c-Si, ruthenium at an interstitial site, charge 0, spin 1, about Td symmetry, nucleus: Si with 4 Si at 2.33 to 2.39 Å and 1 Ru at 2.44 Å, 2.44 Å from the atom with the most spin, mean of 4 alike by PBEsol on HSE06 geometries (remark: the isotropic part lacks core polarization) -> isotropic ²⁹Si hyperfine coupling a -6.51 MHz, axial ²⁹Si hyperfine coupling b (A∥ = a + 2b) 3.99 MHz